Compound; Functional; Remark; Migration barrier of the pair of substitutional Sc and a vacancy on Ru sites [eV]
Sc diffusion in bulk hcp Ru; DFT-PBEsol; the same calculation in r2SCAN missed its lab check; 2.40